GGA-PBE gives cubic CdKF3 (remark: doubtful) a harmonic mean of the directional hole effective masses of 0.958 m_0.

GGA-PBEsol gives PX-phase TiPbO3 ((001)-plane biaxial strain: +1.2%) a theoretical energy band gap of 2.26 eV.

r2SCAN0 gives SnTi2Pb3O9 [Pm] ((001)-plane biaxial strain: +1.5%) a theoretical smallest valence-to-conduction band gap at the same k-point of 4.501 eV.

GGA-PBEsol predicts that Fe2Pt3PdNi2 [Pmm2] (-0.8% uniaxial strain along [001]) has a magnetic moment per atom of 1.13 μB/atom.